DFT results

Compound	Symmetry	Case	Method	Remark	Result
antiperovskite PbSr₃O	Pm3̄m, no. 221	-	PET-OMAD-S (machine-learned potential)	without LO-TO splitting	highest-frequency Γ mode without LO–TO splitting 241 cm-1
ScNaSe₂	R3̄m, no. 166	-	PW91	-	computed bandgap energy 1.22 eV
rock-salt tantalum(IV) carbide	Fm3̄m, no. 225	-	PBE	without LO-TO splitting	highest-frequency Γ mode without LO–TO splitting 548 cm-1
ferroelectric sodium nitrite	-	-1% biaxial strain in the (010) plane	MACE-MPA-0 (machine-learned potential)	-	strain energy per atom 0.396 meV atom⁻¹; avg. in-plane stress (+ = tension) -0.464 GPa
Al₂Ti₃HfC₂	P3m1, no. 156	-	r2SCAN	-	average DOS within approximately ±0.2 eV of the Fermi level 0.327 states/eV per atom; arithmetic mean of the Voigt and Reuss shear moduli 119.0 GPa; Young's modulus (Voigt–Reuss–Hill average) 279.9 GPa; second-order elastic constant C11 313.9 GPa; second-order elastic constant C12 64.24 GPa; second-order elastic constant C13 64.76 GPa
ScLiS₂	R3̄m, no. 166	at 8 GPa	GW (G0W0@PBEsol)	-	computed smallest valence-to-conduction band gap at the same k-point 3.940 eV
NaLi3I4	Pm-3m	-	PBE+D3	-	V/N 28.2 Å³ per atom
TiMo₃	Pm3̄n, no. 223	-	EAM (force field)	-	arithmetic mean of the Voigt and Reuss shear moduli 110.3 GPa; Young's modulus (Voigt–Reuss–Hill average) 284.7 GPa; second-order elastic constant C11 417.9 GPa; second-order elastic constant C12 131.7 GPa; second-order elastic constant C44 92.53 GPa; polycrystalline Poisson's ratio ν (Hill average) 0.291